Calculated properties

* bare (111)-oriented rhodium surface, Al atom (in C2H6Al; bonded to 2 C, and to 3 Rh of the surface) of reacted AlHMe2 (split into C2H6Al (on Rh) and H (on Rh)), surface coverage 1.01 nm⁻²: PBEsol ΔSCF on r²SCAN+rVV10 geometries (remark: its lab check passed, but had no case like this; its calibration, in a metal, may not carry over; other products may be lower) BE(Al 2p3/2) relative to the Fermi edge with single-line experimental calibration 72.42 eV
* H–Si(100)(2×1) with one Si–H bond per dimer atom, Hf atom (in C9H17HfN2; bonded to 2 N and 5 C, and to Si of the surface) of the adsorbed product of the step Si-H* + HfCp(NMe2)3 → Si-Hf(C5H5)(NMe2)2* + HNMe2, surface coverage 0.85 nm⁻²: PBEsol ΔSCF on r²SCAN+rVV10 geometries (remark: its lab check passed, but had no case like this; its calibration, in a metal, may not carry over; the product may have lower forms; less sure for a transition metal in a compound) Hf 4f7/2 binding energy (referenced to the vacuum level of the adsorbate-free surface, calibrated to one measured line) 20.10 eV
* S substituting for Al at the (211) twin boundary in θ-CuAl2, 1.36 solute atoms/nm²: PBEsol (remark: not checked against measurements; may include another fault beside the boundary) ΔE_seg, most stable site, referenced to the like site in bulk CuAl2 (negative for binding) -0.34 eV
* vacuum-separated Hf0.5Zr0.5O2 (-111) slab containing 5 cation layers and constructed from the monoclinic structure (space group P21/c), alternating Hf and Zr planes, 4 O adsorbed as peroxide on each surface per 44 Å² cell: r²SCAN+rVV10 (remark: not checked against measurements) mean bond length in cation plane 1 from the higher-E_vac surface 2.139 Å, mean bond length in cation plane 2 from the higher-E_vac surface 2.136 Å, mean bond length in cation plane 3 from the higher-E_vac surface 2.136 Å, mean bond length in cation plane 4 from the higher-E_vac surface 2.135 Å, mean bond length in cation plane 5 from the higher-E_vac surface 2.144 Å